Calculated properties

compound  symmetry  case  theory  remark  result
tetragonal Mn3Ir  P4/mmm  -  r²SCAN + SOC  -  orbital magnetic moment of iridium with spins along c 0.029 Bohr magnetons; iridium orbital moment m_orb for S ∥ a -0.009 Bohr magnetons
orthorhombic Bi6Cu3S10I  Pnma  at the r2SCAN geometry  G0W0 and the Wannier-Mott model, for the lowest exciton, which may be dark or indirect  with the binding by the Wannier–Mott model  computed Eg^opt 1.25 eV